When V_Be in Cu₂BeSiS₄ (space group I4̄2m) is calculated with hybrid DFT (HSE06) (remark: further charges may be stable), the (2-/-) thermodynamic transition level above the valence band edge is 0.69 eV and the (2-/-) thermodynamic transition level below the conduction band edge is 2.03 eV.